DFT results

La2Ge2VN5 (P-4); DFT-r2SCAN; net magnetic moment: 0.00 μB/atom
Cr3Tb3Te4 (R-3m, #166); DFT-r2SCAN (remark: 4f moments left out; the magnetic order is undecided); net magnetic moment: 0.00 μB/atom
ZrVGe2 (Pbam); DFT-r2SCAN (remark: the magnetic order is undecided); net magnetic moment: 0.00 μB/atom
ZrCo3O5 (Cm, #8); r2SCAN+U; net magnetic moment: 0.00 μB/atom
MnTi2Sc (P4/mmm, #123); DFT-r2SCAN; net magnetic moment: 0.07 μB/atom
SnBi2Te5 (C2/m, #12); r2SCAN+rVV10; net magnetic moment: 0.00 μB/atom
Al2Ga2AuCu (R-3m, #166); DFT-r2SCAN; net magnetic moment: 0.00 μB/atom
YYbI5 (P21/c, #14); r2SCAN+rVV10; net magnetic moment: 0.00 μB/atom
FeTe2 (Pa-3, #205); DFT-r2SCAN (remark: the magnetic order is undecided); net magnetic moment: 0.00 μB/atom
Ge5RuO12 (Cmmm, #65); DFT-r2SCAN; net magnetic moment: 0.00 μB/atom
Cu2W5V3 (P-3, #147); DFT-r2SCAN (remark: the magnetic order is undecided); net magnetic moment: 0.04 μB/atom
SiBI7 (R3); DFT-r2SCAN; net magnetic moment: 0.00 μB/atom
Sc2B (P42/mnm); DFT-r2SCAN; net magnetic moment: 0.33 μB/atom
ScCr2As3 (R3m); r2SCAN+rVV10; net magnetic moment: 0.00 μB/atom
GeRuO3 (R-3, #148); DFT-r2SCAN; net magnetic moment: 0.00 μB/atom
Fe3YSi2 (P6/mmm, #191); DFT-r2SCAN; net magnetic moment: 0.00 μB/atom
La2TbTiO6 (Pmn21); r2SCAN+U (remark: 4f moments left out); net magnetic moment: 0.00 μB/atom
LiV2MoRh4Sb4 (P-42m); DFT-r2SCAN; net magnetic moment: 0.00 μB/atom
SrAs2O6 (P63/mcm, #193); r2SCAN+rVV10; net magnetic moment: 0.00 μB/atom
Cs2Au2Sn (I4/mmm); DFT-r2SCAN; net magnetic moment: 0.00 μB/atom
FeSc2TaS6 (P-31m); DFT-HSE06; net magnetic moment: 0.30 μB/atom
ZrB2P2 (P-6m2); DFT-r2SCAN; net magnetic moment: 0.00 μB/atom
Co3ThY (Immm, #71); DFT-r2SCAN; net magnetic moment: 0.60 μB/atom
TiMgTe (P3m1, #156); r2SCAN+rVV10; net magnetic moment: 0.08 μB/atom
Fe2CoCa2N3 (Cmm2, #35); DFT-r2SCAN; net magnetic moment: 0.00 μB/atom
Ga2HgS2 (P3m1, #156); r2SCAN+rVV10; net magnetic moment: 0.00 μB/atom
CaGeP2 (I-42d, #122); r2SCAN+rVV10; net magnetic moment: 0.00 μB/atom
TcFe10NiBaO19 (P63mc, #186); DFT-r2SCAN; net magnetic moment: 0.59 μB/atom
NiAs-type MgSe; r2SCAN+rVV10; net magnetic moment: 0.00 μB/atom
B14Se5 (P21/m); r2SCAN+rVV10; net magnetic moment: 0.00 μB/atom
WYBa3As5 (P-1, #2); DFT-r2SCAN; net magnetic moment: 0.00 μB/atom
Rh5As2 (P4/nmm, #129); r2SCAN+rVV10 (remark: the magnetic order is undecided); net magnetic moment: 0.00 μB/atom